Simulation summary

- NbTaAsP (Cm): PBEsol E<sub>mix</sub> (ref. TaNbP<sub>2</sub> and TaNbAs<sub>2</sub>, both Cm) 8.278 meV/atom
- CaF2-type In<sub>2</sub>Au, (111) slab, 15.5 Å thick: PBE DOS within ~0.2 eV of E<sub>F</sub> 0.398 states/eV per atom
- RuRe (R-3m), (10-10) slab, 3.9 Å thick: vdW-DF-C09 DOS within ~0.2 eV of E<sub>F</sub> 1.322 states/eV per atom
- GaAlInScO<sub>6</sub> (R3): SevenNet-0 (machine-learned potential) E<sub>mix</sub> (ref. ScInAl<sub>2</sub>O<sub>6</sub> and ScInGa<sub>2</sub>O<sub>6</sub>, both R3) 0.896 meV/atom